* an O vacancy near the interface of amorphous La2O3 on amorphous HfO2, 0.4 Å into the amorphous La2O3 from interface 2, at a site bonded to 1 Hf + 3 La: HISS (remark: one site in one model; the glass itself may hold the carrier; the same calculation in HSE06 missed its lab check) +1/0 trap level above the valence band edge of amorphous La2O3 4.36 eV
* O vacancy with 2 N in place of 2 O beside it near the interface of amorphous La2O3 on amorphous SiO2, 1.8 Å from interface 1 on the amorphous La2O3 side: TASK (remark: one site in one model; involves a charge at which two N have bonded as N2 or its anion; the defect moves or rebonds away from this site; includes a wider rearrangement of the stack; an unsure charge correction; the same calculation in HSE06 missed its lab check) +6/+5 trap level above the valence band edge of amorphous La2O3 1.90 eV, +5/+4 trap level above the valence band edge of amorphous La2O3 2.13 eV, +4/+2 trap level above the valence band edge of amorphous La2O3 1.90 eV, +2/0 trap level above the valence band edge of amorphous La2O3 2.62 eV